Fe2PdSn (F-43m); DFT-r2SCAN; energy of formation -0.07 eV/atom
Cu2IBr (I-42d); DFT-r2SCAN; energy of formation -0.26 eV/atom
Ta2Mn4Al3C3 (Cmcm, #63); DFT-r2SCAN; energy of formation -0.32 eV/atom
Cu4PSe8 (P2/c, #13), no spin; r2SCAN+rVV10; energy of formation -0.11 eV/atom
ThPt3 (Pm-3m, #221); DFT-r2SCAN; energy of formation -1.12 eV/atom
BaYGe2 (Cmcm); DFT-r2SCAN; energy of formation -0.81 eV/atom
Rb2BeO2 (I4/mmm); DFT-r2SCAN; energy of formation -1.87 eV/atom
BaZrNbSe5 (P-1, #2); DFT-r2SCAN; energy of formation -1.57 eV/atom
Fe23O32 (Cm, #8); r2SCAN+U; energy of formation -1.63 eV/atom
Hf3MoN6 (Ia-3, #206); r2SCANh; energy of formation -1.35 eV/atom
Sc5AsP3 (Cm, #8); DFT-HSE06; energy of formation -1.45 eV/atom
Ba3Sn2As4 (P2/m, #10); DFT-r2SCAN; energy of formation -0.97 eV/atom
gallium(III) oxide (Ga2O3) (P63mc, #186); DFT-r2SCAN; energy of formation -2.06 eV/atom; vs measured: Ga2O3 (C2/m): formation enthalpy = -1080 kJ/mol, or -2.239 eV/atom (298 K)
MgRu2Te5 (P21/c, #14), no spin; DFT-r2SCAN; energy of formation -0.47 eV/atom
BaHfSe3 (Pnma, #62); r2SCANh; energy of formation -1.98 eV/atom
Ga2RuO5 (C2/c, #15); DFT-r2SCAN; energy of formation -1.69 eV/atom
WMo2N6 (P1, #1); DFT-r2SCAN; energy of formation -0.38 eV/atom
La12Fe6Sb (Im-3, #204); DFT-r2SCAN; energy of formation 0.01 eV/atom
SrRhAl (Cmcm); DFT-r2SCAN; energy of formation -0.60 eV/atom
double perovskite Cs2InSbCl6; DFT-r2SCAN; energy of formation -1.56 eV/atom
NiSb3O6 (P2/c, #13); r2SCAN+U+rVV10; energy of formation -1.43 eV/atom
In5Si2 (P4/mmm, #123); DFT-r2SCAN; energy of formation 0.20 eV/atom
Nb3N (C2221); DFT-r2SCAN; energy of formation -0.74 eV/atom
V6WO12 (R-3, #148); DFT-r2SCAN; energy of formation -2.54 eV/atom
Cd3OsO6 (Ia-3, #206); DFT-r2SCAN; energy of formation -1.16 eV/atom
Ni3SnO5 (P-1); r2SCAN+U+rVV10; energy of formation -1.45 eV/atom
MgSb2S4 (C2/m); r2SCAN+rVV10; energy of formation -0.70 eV/atom
BeSn2N2 (P21, #4); r2SCAN+rVV10; energy of formation -0.24 eV/atom
Y3BiO6 (P21); r2SCAN+rVV10; energy of formation -3.23 eV/atom
bismuth(III) oxide (Bi2O3) (P-421c, #114); DFT-r2SCAN; energy of formation -1.27 eV/atom; vs measured: Bi2O3 (P21/c): formation enthalpy = -577 kJ/mol, or -1.196 eV/atom (298 K)
Sn3NbTe5 (P1, #1); r2SCAN+rVV10; energy of formation -0.35 eV/atom
NiAs2S4 (Fd-3m, #227); r2SCAN+rVV10; energy of formation -0.11 eV/atom